{"formula": "Ti3Pt4Bi4", "sg": "I-42m", "xc": "DFT (LDA)", "remark": "doubtful: the gap is so narrow that the bands may be inverted", "mh* (harmonic average over directions) [m_e]": 0.570}
{"formula": "Sc2RuAlO6", "sg": "R-3", "xc": "MACE-MPA-0 (machine-learned potential)", "E_form [eV/atom]": -2.7}
{"formula": "rhombohedral MgV2ZrO6", "sg": "R3", "case": "no spin", "xc": "DFT-r2SCAN", "cell volume per atom [A^3/atom]": 10}
{"formula": "hexagonal BaCaNH", "sg": "P6_3mc", "xc": "DFT-HSE06", "photon energy at which the absorption coefficient reaches 10 μm⁻¹ [eV]": 2.992, "power reflection coefficient at 589 nm [%]": 18.81, "RI at 589 nm": 2.532, "imaginary part of the refractive index at 589 nm": 0.000, "RI at 193 nm": 1.573, "imaginary part of the refractive index at 193 nm": 1.307}
{"formula": "trigonal CoCu2", "sg": "P-3m1", "case": "+3% biaxial strain in the (0001) plane, other dimensions held", "xc": "mBEEF", "remark": "doubtful: the run may have ended in a false, metastable or unconverged electronic or spin state", "total magnetic moment per atom [μB/atom]": 0.6}
{"formula": "NbS2", "case": "sheet", "xc": "DFT-PBEsol", "average distance from each atom to its closest neighbor [Å]": 2.461, "vertical height h between the lowest and highest atoms [Å]": 3.080, "unit-cell parameter a [Å]": 3.324, "avg. NN distance at the Nb site (6 neighbors) [Å]": 2.461}
{"formula": "monoclinic Sr3SnGe5P6", "sg": "Cm", "xc": "DFT-HSE06", "computed band gap [eV]": 0.3}
{"formula": "monoclinic BaAuNiF6", "sg": "C2", "xc": "DFT-PBEsol", "theoretical density [g/cm³]": 5.625, "average distance from each atom to its closest neighbor [Å]": 2.054, "unit-cell parameter a [Å]": 5.938, "cell length b [Å]": 9.551, "length of lattice vector c [Å]": 5.286, "lattice angle β of the conventional cell [°]": 93.30}
{"formula": "monoclinic CsRbPdSe2", "sg": "C2/m", "case": "C2/m order with 36% unlike pairs", "xc": "DFT-HSE06", "computed band gap [eV]": 1.9}
{"formula": "tetragonal Rh4AuMg3", "sg": "P4/mmm", "xc": "PET-OMat-S (machine-learned potential)", "G_Hill [GPa]": 53.91, "isotropic Young's modulus in the Voigt–Reuss–Hill (VRH) scheme [GPa]": 142.3, "single-crystal elastic constant C11 [GPa]": 231.3, "single-crystal elastic constant C12 [GPa]": 42.59, "single-crystal elastic constant C13 [GPa]": 118.0, "single-crystal elastic constant C33 [GPa]": 162.7}
{"formula": "monoclinic MgCd2Te3", "sg": "Cc", "case": "+1% uniaxial strain along [010]", "xc": "EV93", "average electron effective mass [m_e]": 0.15}
{"formula": "tetragonal Ti4CO2N", "sg": "P4/mmm", "xc": "MACE-MPA-0 (machine-learned potential)", "E_form [eV/atom]": -2.0}